Relaxed structures from a DFT study of C substituting for Si at the coincidence interface of Si-terminated CoSi2(111) with N-terminated wurtzite AlN(000-1)

They can include metastable forms and reference structures, such as a clean host or a free molecule. Learned potentials proposed many of the starting structures, and made any amorphous part.

A slab (Al52CCo36N52Si71, net moment 8 μB), relaxed in r2SCAN with the first 53 atoms held:
212
Lattice="11.2757 0 0 -5.6379 9.765 0 0 0 33.66" pbc="T T F"
N 0.176 6.709 13.651
N 9.715 0.719 13.846
N 4.488 2.232 13.799
N 7.559 2.936 13.782
N -0.649 3.712 13.794
N 2.351 4.533 13.793
N 5.415 5.24 13.789
N -2.798 5.924 13.778
N 3.19 7.514 13.79
N 6.253 8.213 13.85
N -2.012 8.928 13.806
N 0.988 9.7 13.783
N 1.488 1.466 13.862
Al 6.229 1.706 14.346
Al 3.259 0.918 14.441
Al 9.303 2.517 14.44
Al 4.09 4 14.354
Al 7.144 4.7 14.353
Al -1.04 5.482 14.376
Al 1.856 6.281 14.371
Al 4.889 6.96 14.434
Al -0.272 8.388 14.364
Al 1.117 3.248 14.46
Al -3.301 7.631 14.463
Al 2.716 9.279 14.459
Al 0.179 0.21 14.569
Si 2.111 7.807 16.637
Si -1.71 7.852 16.642
Si 2.057 1.276 16.737
Si 9.616 1.294 16.721
Si 0.177 4.501 16.654
Si 5.817 7.832 16.716
Si 5.848 1.311 16.752
Si 3.943 4.515 16.758
Si 7.682 4.557 16.756
Co 0.189 6.721 16.759
Co 0.189 0.208 17.189
Co 3.943 0.233 17.203
Co 7.775 0.165 17.151
Co -1.701 3.445 17.211
Co 1.996 3.418 17.222
Co 3.966 6.725 17.178
Co -3.564 6.808 17.154
Co 5.824 3.458 17.36
Si -1.681 5.663 17.95
Si 2.048 5.628 17.963
Si 0.211 8.884 17.974
Si 7.712 2.344 18.084
Si 0.158 2.354 18.128
Si 3.924 2.384 18.12
Si 5.842 5.656 18.052
Si -3.567 8.929 18.094
Si 3.972 8.88 18.094
N 3.216 0.968 6.536
N 9.28 2.467 6.5
N 4.081 3.969 6.549
N -1.122 5.465 6.547
N 4.951 6.968 6.5
N -0.26 8.471 6.54
N 0.175 0.207 6.617
N 6.244 1.714 6.627
N 1.04 3.209 6.615
N 7.111 4.72 6.625
N 1.91 6.225 6.621
N -3.29 7.731 6.614
N 2.782 9.23 6.613
Al 9.705 0.784 6.947
Al 4.462 2.234 6.927
Al -0.749 3.721 6.897
Al 5.327 5.244 6.911
Al 0.121 6.737 6.909
Al 3.281 7.458 6.939
Al 6.202 8.173 6.949
Al -1.95 9.019 6.909
Al 1.532 1.44 6.964
Al 7.609 2.947 6.953
Al 2.391 4.451 6.957
Al -2.806 5.96 6.95
Al 1.001 9.682 6.95
N 9.731 0.691 8.894
N 1.466 1.464 8.903
N 4.523 2.202 8.908
N 7.544 2.968 8.904
N -0.668 3.696 8.881
N 2.339 4.465 8.896
N 5.394 5.22 8.901
N -2.875 5.973 8.891
N 0.197 6.717 8.888
N 3.206 7.484 8.886
N 6.259 8.24 8.895
N -2.011 8.962 8.887
N 1.062 9.745 8.892
Al -1.113 5.453 9.343
Al -0.262 8.475 9.348
Al 0.181 0.21 9.448
Al 3.211 0.951 9.395
Al 6.247 1.719 9.431
Al 9.299 2.459 9.382
Al 1.045 3.213 9.432
Al 4.093 3.964 9.385
Al 7.111 4.718 9.427
Al 1.918 6.223 9.403
Al 4.954 6.976 9.384
Al -3.296 7.723 9.428
Al 2.784 9.229 9.428
N 3.203 0.952 11.349
N 9.299 2.456 11.333
N 4.084 3.975 11.339
N -1.12 5.448 11.282
N 1.931 6.23 11.312
N 4.948 6.987 11.336
N -0.27 8.48 11.29
N 2.777 9.241 11.35
N 0.181 0.21 11.376
N 6.243 1.711 11.357
N 1.065 3.21 11.357
N 7.126 4.71 11.351
N -3.302 7.707 11.353
Al 0.175 6.718 11.764
Al 9.723 0.715 11.907
Al 1.482 1.46 11.917
Al 4.498 2.216 11.862
Al 7.564 2.951 11.859
Al -0.674 3.714 11.855
Al 2.35 4.488 11.864
Al 5.39 5.232 11.856
Al -2.832 5.955 11.854
Al 3.211 7.489 11.862
Al 6.249 8.222 11.91
Al -1.998 8.959 11.861
Al 1.026 9.711 11.857
Si 7.719 0.203 19.541
Si -3.573 6.747 19.548
Si 0.192 6.718 19.484
Si 3.951 6.721 19.546
Si 0.191 0.208 19.571
Si 3.939 0.222 19.557
Si -1.675 3.442 19.572
Si 2.054 3.455 19.566
Si 5.813 3.464 19.636
Co -1.663 5.64 20.219
Co 2.045 5.645 20.235
Co 0.191 8.868 20.222
Co 7.722 2.361 20.334
Co 5.829 5.656 20.328
Co 3.947 8.89 20.334
Co 0.213 2.355 20.402
Co 3.915 2.371 20.377
Co -3.571 8.92 20.371
Si 5.83 1.275 21.048
Si 7.725 4.56 21.049
Si -1.682 7.791 21.047
Si 9.586 1.286 21.125
Si 0.186 4.554 21.101
Si 3.932 4.573 21.087
Si 2.068 7.797 21.073
Si 5.82 7.81 21.113
Si 2.078 1.293 21.232
Si 0.218 8.87 22.532
Si 3.931 2.401 22.647
Si 7.734 2.391 22.634
Si -1.681 5.617 22.561
Si 2.042 5.664 22.557
Si 5.796 5.662 22.638
Si 3.919 8.899 22.632
Si 0.221 2.354 22.692
Si -3.582 8.901 22.661
Co 5.846 1.305 23.331
Co 7.702 4.564 23.342
Co -1.679 7.775 23.321
Co 9.61 1.308 23.432
Co 0.196 4.546 23.405
Co 3.903 4.581 23.395
Co 2.047 7.808 23.37
Co 5.801 7.84 23.419
Co 2.137 1.272 23.776
Si 4.083 0.123 23.964
Si 7.696 0.218 24.133
Si 2.057 3.535 24.114
Si 5.812 3.492 24.119
Si -3.58 6.722 24.112
Si 0.174 6.715 24.143
Si 0.154 0.193 24.204
Si -1.713 3.499 24.179
Si 3.913 6.743 24.16
C 1.749 0.716 25.554
Si 5.744 1.332 25.636
Si 7.626 4.584 25.642
Si -1.761 7.853 25.618
Si 9.482 1.322 25.722
Si 0.205 4.463 25.73
Si 3.805 4.529 25.695
Si 1.994 7.84 25.657
Si 5.698 7.837 25.721
Co 3.568 0.431 26.115
Co 1.909 2.481 26.127
Co 7.585 0.237 26.412
Co 5.731 3.515 26.422
Co 0.082 6.717 26.434
Co -3.648 6.765 26.4
Co 0.177 0.341 26.492
Co -1.791 3.531 26.482
Co 3.862 6.696 26.465
Si -1.816 5.684 27.037
Si -3.652 8.861 27.026
Si 0.018 8.957 26.989
Si 3.962 2.427 27.076
Si 7.606 2.426 27.053
Si 5.797 5.664 27.053
Si 3.864 8.93 27.111
Si 1.967 5.825 27.156
Si -0.096 2.437 27.269

A slab (Al52CCo36N52Si71, net moment 8 μB), relaxed in r2SCAN with the first 53 atoms held:
212
Lattice="11.2757 0 0 -5.6379 9.765 0 0 0 33.66" pbc="T T F"
N 0.176 6.709 13.651
N 9.715 0.719 13.846
N 4.488 2.232 13.799
N 7.559 2.936 13.782
N -0.649 3.712 13.794
N 2.351 4.533 13.793
N 5.415 5.24 13.789
N -2.798 5.924 13.778
N 3.19 7.514 13.79
N 6.253 8.213 13.85
N -2.012 8.928 13.806
N 0.988 9.7 13.783
N 1.488 1.466 13.862
Al 6.229 1.706 14.346
Al 3.259 0.918 14.441
Al 9.303 2.517 14.44
Al 4.09 4 14.354
Al 7.144 4.7 14.353
Al -1.04 5.482 14.376
Al 1.856 6.281 14.371
Al 4.889 6.96 14.434
Al -0.272 8.388 14.364
Al 1.117 3.248 14.46
Al -3.301 7.631 14.463
Al 2.716 9.279 14.459
Al 0.179 0.21 14.569
Si 2.111 7.807 16.637
Si -1.71 7.852 16.642
Si 2.057 1.276 16.737
Si 9.616 1.294 16.721
Si 0.177 4.501 16.654
Si 5.817 7.832 16.716
Si 5.848 1.311 16.752
Si 3.943 4.515 16.758
Si 7.682 4.557 16.756
Co 0.189 6.721 16.759
Co 0.189 0.208 17.189
Co 3.943 0.233 17.203
Co 7.775 0.165 17.151
Co -1.701 3.445 17.211
Co 1.996 3.418 17.222
Co 3.966 6.725 17.178
Co -3.564 6.808 17.154
Co 5.824 3.458 17.36
Si -1.681 5.663 17.95
Si 2.048 5.628 17.963
Si 0.211 8.884 17.974
Si 7.712 2.344 18.084
Si 0.158 2.354 18.128
Si 3.924 2.384 18.12
Si 5.842 5.656 18.052
Si -3.567 8.929 18.094
Si 3.972 8.88 18.094
N 3.216 0.968 6.536
N 9.28 2.467 6.5
N 4.081 3.968 6.55
N -1.122 5.465 6.547
N 4.951 6.968 6.501
N -0.26 8.471 6.538
N 0.176 0.207 6.617
N 6.244 1.714 6.627
N 1.04 3.209 6.616
N 7.112 4.719 6.625
N 1.91 6.225 6.622
N -3.29 7.731 6.614
N 2.782 9.23 6.613
Al 9.705 0.783 6.947
Al 4.462 2.234 6.927
Al -0.749 3.721 6.897
Al 5.327 5.243 6.912
Al 0.121 6.737 6.909
Al 3.282 7.459 6.939
Al 6.201 8.173 6.949
Al -1.949 9.019 6.909
Al 1.001 9.681 6.949
Al 1.532 1.44 6.964
Al 7.609 2.947 6.953
Al 2.392 4.451 6.957
Al -2.806 5.959 6.951
N 9.731 0.691 8.893
N 1.466 1.464 8.903
N 4.524 2.202 8.908
N 7.544 2.968 8.904
N -0.668 3.696 8.882
N 2.339 4.465 8.897
N 5.394 5.22 8.9
N -2.875 5.973 8.891
N 0.197 6.716 8.888
N 3.206 7.483 8.887
N 6.26 8.24 8.896
N -2.011 8.961 8.887
N 1.062 9.745 8.892
Al -1.113 5.453 9.343
Al -0.262 8.475 9.348
Al 0.181 0.21 9.448
Al 3.212 0.951 9.394
Al 6.247 1.719 9.432
Al 9.299 2.458 9.382
Al 1.045 3.213 9.432
Al 4.093 3.964 9.384
Al 7.111 4.718 9.426
Al 1.918 6.223 9.404
Al 4.954 6.976 9.384
Al -3.296 7.723 9.429
Al 2.784 9.229 9.427
N 3.204 0.952 11.349
N 9.299 2.456 11.332
N 4.084 3.975 11.339
N -1.12 5.448 11.282
N 1.931 6.23 11.313
N 4.948 6.986 11.336
N -0.27 8.48 11.289
N 2.777 9.241 11.349
N 0.181 0.21 11.376
N 6.243 1.71 11.358
N 1.065 3.21 11.358
N 7.126 4.71 11.351
N -3.302 7.708 11.354
Al 0.175 6.718 11.764
Al 9.723 0.715 11.907
Al 1.482 1.459 11.917
Al 4.498 2.216 11.862
Al 7.564 2.951 11.859
Al -0.674 3.714 11.855
Al 2.351 4.488 11.864
Al 5.39 5.232 11.856
Al -2.831 5.955 11.854
Al 3.211 7.489 11.862
Al 6.249 8.222 11.91
Al -1.998 8.958 11.861
Al 1.026 9.71 11.857
Si 7.714 0.205 19.542
Si 0.187 6.724 19.482
Si 3.952 6.72 19.54
Si 0.189 0.212 19.571
Si 3.941 0.22 19.558
Si -1.695 3.454 19.56
Si 2.054 3.461 19.561
Si 5.817 3.461 19.629
Si -3.572 6.727 19.565
Co 2.046 5.659 20.232
Co 0.183 8.868 20.231
Co 7.713 2.366 20.337
Co -1.649 5.634 20.261
Co 3.953 8.887 20.329
Co 0.186 2.377 20.364
Co 3.928 2.375 20.361
Co 5.807 5.635 20.357
Co -3.57 8.906 20.36
Si 2.064 1.288 21.139
Si 5.83 1.269 21.072
Si 9.578 1.284 21.1
Si 0.205 4.552 21.11
Si 3.913 4.558 21.106
Si 7.725 4.56 21.058
Si -1.687 7.8 21.083
Si 2.063 7.831 21.066
Si 5.829 7.805 21.096
Si 2.055 5.745 22.496
Si 0.183 2.372 22.614
Si 3.959 2.359 22.604
Si 7.709 2.369 22.635
Si -1.634 5.617 22.612
Si 0.187 8.896 22.565
Si 3.943 8.904 22.632
Si 5.758 5.608 22.665
Si -3.569 8.929 22.674
Co 5.821 1.289 23.371
Co 9.596 1.306 23.397
Co 7.71 4.555 23.357
Co -1.68 7.796 23.371
Co 2.058 7.829 23.364
Co 5.817 7.797 23.392
Co 2.07 1.454 23.507
C 2.041 3.356 23.541
Co 3.662 4.448 23.466
Co 0.44 4.463 23.472
Si -1.675 3.479 24.133
Si 5.807 3.466 24.122
Si -3.564 6.722 24.147
Si 3.929 6.727 24.146
Si 0.181 0.196 24.164
Si 3.959 0.188 24.158
Si 7.704 0.219 24.162
Si 0.19 6.734 24.155
Co 2.056 3.444 25.406
Si 5.836 1.282 25.671
Si 9.569 1.29 25.69
Si 7.704 4.54 25.665
Si 0.116 4.6 25.728
Si 4.002 4.591 25.719
Si -1.677 7.81 25.676
Si 2.059 7.828 25.666
Si 5.807 7.812 25.694
Si 2.065 1.188 25.765
Co -1.686 3.487 26.43
Co 5.812 3.483 26.414
Co -3.574 6.717 26.436
Co 3.945 6.706 26.442
Co 0.194 0.204 26.467
Co 3.937 0.203 26.462
Co 7.703 0.215 26.46
Co 0.179 6.71 26.458
Si 0.192 2.388 26.915
Si 3.941 2.383 26.908
Si 2.062 5.633 26.93
Si 7.698 2.391 27.093
Si -1.73 5.659 27.105
Si 5.854 5.651 27.083
Si -3.569 8.836 27.113
Si 0.193 8.886 27.128
Si 3.934 8.883 27.117

A slab (Al52CCo36N52Si71, net moment 8 μB), relaxed in r2SCAN with the first 53 atoms held:
212
Lattice="11.2757 0 0 -5.6379 9.765 0 0 0 33.66" pbc="T T F"
N 0.176 6.709 13.651
N 9.715 0.719 13.846
N 4.488 2.232 13.799
N 7.559 2.936 13.782
N -0.649 3.712 13.794
N 2.351 4.533 13.793
N 5.415 5.24 13.789
N -2.798 5.924 13.778
N 3.19 7.514 13.79
N 6.253 8.213 13.85
N -2.012 8.928 13.806
N 0.988 9.7 13.783
N 1.488 1.466 13.862
Al 6.229 1.706 14.346
Al 3.259 0.918 14.441
Al 9.303 2.517 14.44
Al 4.09 4 14.354
Al 7.144 4.7 14.353
Al -1.04 5.482 14.376
Al 1.856 6.281 14.371
Al 4.889 6.96 14.434
Al -0.272 8.388 14.364
Al 1.117 3.248 14.46
Al -3.301 7.631 14.463
Al 2.716 9.279 14.459
Al 0.179 0.21 14.569
Si 2.111 7.807 16.637
Si -1.71 7.852 16.642
Si 2.057 1.276 16.737
Si 9.616 1.294 16.721
Si 0.177 4.501 16.654
Si 5.817 7.832 16.716
Si 5.848 1.311 16.752
Si 3.943 4.515 16.758
Si 7.682 4.557 16.756
Co 0.189 6.721 16.759
Co 0.189 0.208 17.189
Co 3.943 0.233 17.203
Co 7.775 0.165 17.151
Co -1.701 3.445 17.211
Co 1.996 3.418 17.222
Co 3.966 6.725 17.178
Co -3.564 6.808 17.154
Co 5.824 3.458 17.36
Si -1.681 5.663 17.95
Si 2.048 5.628 17.963
Si 0.211 8.884 17.974
Si 7.712 2.344 18.084
Si 0.158 2.354 18.128
Si 3.924 2.384 18.12
Si 5.842 5.656 18.052
Si -3.567 8.929 18.094
Si 3.972 8.88 18.094
N 3.216 0.968 6.537
N 9.28 2.467 6.501
N -1.122 5.465 6.548
N 4.951 6.968 6.5
N -0.26 8.471 6.538
N 0.175 0.207 6.617
N 6.244 1.714 6.627
N 1.04 3.209 6.616
N 4.081 3.968 6.551
N 7.111 4.719 6.625
N 1.91 6.225 6.622
N -3.29 7.731 6.614
N 2.782 9.23 6.613
Al 9.705 0.783 6.947
Al 4.462 2.233 6.928
Al -0.749 3.721 6.897
Al 5.327 5.244 6.912
Al 0.121 6.737 6.909
Al 3.281 7.458 6.939
Al 6.202 8.173 6.949
Al -1.95 9.019 6.909
Al 1.001 9.681 6.95
Al 1.532 1.44 6.964
Al 7.609 2.947 6.953
Al 2.391 4.451 6.957
Al -2.806 5.96 6.951
N 9.731 0.691 8.894
N 1.466 1.464 8.904
N 4.523 2.202 8.908
N 7.544 2.968 8.904
N -0.668 3.696 8.882
N 2.34 4.465 8.896
N 5.394 5.22 8.902
N -2.875 5.973 8.891
N 0.197 6.717 8.888
N 3.206 7.483 8.887
N 6.259 8.24 8.896
N -2.011 8.961 8.888
N 1.062 9.745 8.892
Al -1.113 5.454 9.343
Al -0.262 8.475 9.348
Al 0.181 0.21 9.448
Al 3.212 0.951 9.395
Al 6.247 1.719 9.431
Al 9.299 2.458 9.382
Al 1.045 3.213 9.432
Al 4.093 3.964 9.385
Al 7.111 4.718 9.427
Al 1.918 6.223 9.403
Al 4.954 6.976 9.384
Al -3.296 7.723 9.428
Al 2.784 9.229 9.428
N 3.204 0.952 11.349
N 9.299 2.456 11.333
N 4.084 3.975 11.339
N -1.12 5.448 11.282
N 1.931 6.23 11.312
N 4.948 6.987 11.337
N -0.27 8.48 11.29
N 2.777 9.241 11.349
N 0.181 0.21 11.377
N 6.243 1.71 11.357
N 1.065 3.21 11.358
N 7.126 4.71 11.351
N -3.302 7.707 11.353
Al 0.175 6.718 11.764
Al 9.723 0.714 11.907
Al 1.483 1.459 11.916
Al 4.498 2.216 11.862
Al 7.564 2.951 11.86
Al -0.674 3.714 11.854
Al 2.351 4.488 11.864
Al 5.39 5.232 11.856
Al -2.832 5.955 11.854
Al 3.211 7.489 11.862
Al 6.249 8.222 11.91
Al -1.998 8.958 11.861
Al 1.026 9.711 11.857
Si 7.715 0.205 19.544
Si -3.572 6.734 19.535
Si 3.955 6.719 19.54
Si 0.187 0.208 19.573
Si 3.945 0.22 19.561
Si -1.703 3.457 19.559
Si 2.057 3.457 19.573
Si 5.825 3.466 19.618
Si 0.189 6.72 19.555
Co 7.712 2.364 20.34
Co -1.692 5.637 20.265
Co 2.07 5.637 20.272
Co 5.833 5.653 20.32
Co -3.562 8.892 20.332
Co 0.193 8.889 20.272
Co 3.942 8.883 20.33
Co 0.18 2.379 20.355
Co 3.937 2.377 20.361
Si 2.057 1.288 21.103
Si 5.827 1.286 21.108
Si 9.591 1.282 21.1
Si 0.187 4.558 21.085
Si 3.952 4.559 21.102
Si 7.707 4.55 21.096
Si -1.684 7.802 21.085
Si 2.066 7.8 21.089
Si 5.83 7.821 21.088
Si 0.19 2.377 22.649
Si 3.921 2.365 22.604
Si 7.74 2.357 22.587
Si -1.732 5.615 22.615
Si 2.112 5.616 22.62
Si 5.829 5.704 22.568
Si -3.568 8.901 22.634
Si 0.192 8.932 22.622
Si 3.951 8.896 22.632
Co 2.069 1.3 23.401
Co 9.586 1.295 23.398
Co 0.189 4.563 23.372
Co -1.683 7.801 23.372
Co 2.065 7.801 23.376
Co 5.83 7.822 23.388
Co 5.832 1.491 23.472
C 5.821 3.432 23.52
Co 7.501 4.443 23.458
Co 4.152 4.454 23.463
Si 3.951 0.202 24.15
Si -1.69 3.474 24.141
Si 2.071 3.477 24.145
Si -3.563 6.723 24.141
Si 3.947 6.728 24.145
Si 0.191 0.216 24.171
Si 7.708 0.199 24.153
Si 0.191 6.724 24.167
Co 5.828 3.461 25.382
Si 5.829 1.202 25.733
Si 2.056 1.291 25.693
Si 9.6 1.289 25.691
Si 0.19 4.543 25.677
Si 3.874 4.598 25.723
Si 7.782 4.597 25.717
Si -1.699 7.814 25.677
Si 2.08 7.813 25.68
Si 5.828 7.827 25.684
Co -1.698 3.483 26.438
Co 2.078 3.485 26.445
Co -3.561 6.708 26.44
Co 3.943 6.709 26.445
Co 0.191 0.214 26.465
Co 3.964 0.21 26.452
Co 7.693 0.211 26.454
Co 0.19 6.723 26.457
Si 3.96 2.389 26.91
Si 7.695 2.39 26.907
Si 5.829 5.623 26.907
Si 0.189 2.391 27.108
Si -1.654 5.658 27.105
Si 2.035 5.66 27.111
Si 0.191 8.847 27.116
Si -3.565 8.887 27.113
Si 3.947 8.888 27.115

A slab (Al52CCo36N52Si71, net moment 3.9 μB), relaxed in r2SCAN with the first 53 atoms held:
212
Lattice="11.2757 0 0 -5.6379 9.765 0 0 0 33.66" pbc="T T F"
N 0.176 6.709 13.651
N 9.715 0.719 13.846
N 4.488 2.232 13.799
N 7.559 2.936 13.782
N -0.649 3.712 13.794
N 2.351 4.533 13.793
N 5.415 5.24 13.789
N -2.798 5.924 13.778
N 3.19 7.514 13.79
N 6.253 8.213 13.85
N -2.012 8.928 13.806
N 0.988 9.7 13.783
N 1.488 1.466 13.862
Al 6.229 1.706 14.346
Al 3.259 0.918 14.441
Al 9.303 2.517 14.44
Al 4.09 4 14.354
Al 7.144 4.7 14.353
Al -1.04 5.482 14.376
Al 1.856 6.281 14.371
Al 4.889 6.96 14.434
Al -0.272 8.388 14.364
Al 1.117 3.248 14.46
Al -3.301 7.631 14.463
Al 2.716 9.279 14.459
Al 0.179 0.21 14.569
Si 2.111 7.807 16.637
Si -1.71 7.852 16.642
Si 2.057 1.276 16.737
Si 9.616 1.294 16.721
Si 0.177 4.501 16.654
Si 5.817 7.832 16.716
Si 5.848 1.311 16.752
Si 3.943 4.515 16.758
Si 7.682 4.557 16.756
Co 0.189 6.721 16.759
Co 0.189 0.208 17.189
Co 3.943 0.233 17.203
Co 7.775 0.165 17.151
Co -1.701 3.445 17.211
Co 1.996 3.418 17.222
Co 3.966 6.725 17.178
Co -3.564 6.808 17.154
Co 5.824 3.458 17.36
Si -1.681 5.663 17.95
Si 2.048 5.628 17.963
Si 0.211 8.884 17.974
Si 7.712 2.344 18.084
Si 0.158 2.354 18.128
Si 3.924 2.384 18.12
Si 5.842 5.656 18.052
Si -3.567 8.929 18.094
Si 3.972 8.88 18.094
C 2.844 2.687 6.27
N 3.177 1.325 6.445
N 1.527 3.059 6.364
N 3.842 3.671 6.439
N 0.147 0.134 6.514
N 6.352 1.703 6.53
N 9.365 2.455 6.525
N -1.112 5.491 6.517
N 4.907 6.876 6.505
N 7.101 4.685 6.597
N 1.864 6.284 6.565
N -3.308 7.775 6.577
N -0.299 8.552 6.551
N 2.796 9.217 6.63
Al 9.767 0.728 6.924
Al 7.64 2.888 6.923
Al -0.785 3.778 6.912
Al 5.324 5.189 6.903
Al -2.81 5.974 6.92
Al 0.138 6.783 6.876
Al 3.223 7.425 6.92
Al 6.137 8.172 6.902
Al -1.982 9.065 6.894
Al 1.031 9.741 6.932
Al 1.339 1.308 7.043
Al 2.288 4.645 7.04
Al 4.763 2.151 7.098
N -0.616 3.705 8.83
N 5.357 5.146 8.839
N -2.046 9.03 8.826
N 9.721 0.697 8.907
N 1.467 1.453 8.924
N 7.59 2.984 8.908
N 2.35 4.469 8.919
N -2.886 5.979 8.861
N 0.157 6.75 8.899
N 3.221 7.491 8.9
N 6.249 8.19 8.885
N 1.069 9.727 8.911
N 4.536 2.197 8.966
Al -1.116 5.468 9.323
Al -0.277 8.502 9.337
Al 0.162 0.171 9.421
Al 6.305 1.71 9.429
Al 9.328 2.459 9.373
Al 7.114 4.71 9.407
Al 1.897 6.259 9.371
Al 4.943 6.945 9.362
Al -3.308 7.73 9.404
Al 2.789 9.227 9.431
Al 3.197 0.973 9.466
Al 1.063 3.208 9.452
Al 4.071 3.948 9.462
N 9.315 2.464 11.331
N 7.118 4.717 11.337
N -1.126 5.441 11.269
N 1.92 6.234 11.302
N 4.95 6.964 11.327
N -3.294 7.713 11.336
N -0.291 8.492 11.287
N 0.181 0.198 11.368
N 3.203 0.955 11.377
N 6.256 1.715 11.361
N 1.065 3.209 11.364
N 4.082 3.974 11.37
N 2.779 9.239 11.361
Al 0.166 6.724 11.748
Al -2.833 5.957 11.845
Al 3.211 7.484 11.85
Al 9.725 0.713 11.897
Al 1.47 1.453 11.923
Al 4.513 2.212 11.876
Al 7.576 2.957 11.851
Al -0.673 3.718 11.863
Al 2.341 4.5 11.87
Al 5.394 5.231 11.874
Al 6.247 8.211 11.895
Al -2.002 8.956 11.879
Al 1.027 9.709 11.85
Si 7.718 0.202 19.546
Si -3.569 6.734 19.539
Si 0.19 6.718 19.489
Si 3.954 6.72 19.545
Si 0.188 0.208 19.58
Si 3.944 0.217 19.564
Si -1.696 3.456 19.566
Si 2.054 3.456 19.578
Si 5.826 3.465 19.631
Co -1.669 5.648 20.231
Co 2.049 5.648 20.24
Co 0.192 8.864 20.229
Co 7.715 2.364 20.344
Co 5.833 5.652 20.323
Co -3.568 8.893 20.342
Co 3.948 8.885 20.34
Co 0.181 2.374 20.366
Co 3.935 2.376 20.365
Si 2.064 1.292 21.117
Si 5.829 1.269 21.072
Si 9.586 1.287 21.114
Si 0.187 4.556 21.086
Si 3.939 4.568 21.074
Si 7.724 4.56 21.07
Si -1.682 7.801 21.074
Si 2.064 7.8 21.077
Si 5.831 7.803 21.104
Si 7.714 2.381 22.643
Si -1.682 5.641 22.572
Si 2.07 5.639 22.578
Si 5.834 5.639 22.623
Si -3.565 8.889 22.646
Si 0.195 8.882 22.557
Si 3.956 8.886 22.645
Si 0.193 2.382 22.669
Si 3.949 2.382 22.656
Co 2.081 1.288 23.421
Co 5.832 1.28 23.366
Co 9.58 1.287 23.418
Co 0.193 4.574 23.384
Co 3.945 4.562 23.378
Co 7.722 4.559 23.372
Co -1.677 7.801 23.363
Co 2.066 7.802 23.365
Co 5.834 7.801 23.407
Si -1.679 3.473 24.145
Si 2.067 3.476 24.147
Si 5.834 3.46 24.133
Si 0.195 6.732 24.15
Si 0.193 0.208 24.162
Si 3.966 0.195 24.152
Si 7.697 0.195 24.151
Si -3.548 6.724 24.153
Si 3.939 6.726 24.152
Si 2.119 1.268 25.717
Si 5.833 1.301 25.658
Si 9.55 1.268 25.715
Si 0.196 4.601 25.689
Si 3.949 4.554 25.683
Si 7.719 4.553 25.678
Si -1.687 7.8 25.654
Si 2.079 7.798 25.656
Si 5.835 7.807 25.706
Co 0.196 0.223 26.442
Co 4.012 0.176 26.431
Co 7.656 0.176 26.431
Co -1.672 3.458 26.427
Co 2.064 3.458 26.428
Co 5.835 3.472 26.424
Co -3.56 6.718 26.447
Co 3.955 6.719 26.447
Co 0.196 6.783 26.432
Si 3.941 2.393 27.049
Si 7.728 2.394 27.05
Si 0.196 2.386 27.063
Si -1.682 5.607 27.064
Si 2.073 5.609 27.063
Si 5.836 5.632 27.096
Si -3.578 8.9 27.068
Si 3.971 8.899 27.067
